Calculated properties

formula & symmetry & case & functional & IP [eV] \\
\hline
Ga$_{2}$BSbAs$_{2}$ & P3m1 & (11$\bar{2}$0) facet, 7.8 Å thick film & r2SCAN & 5.1 \\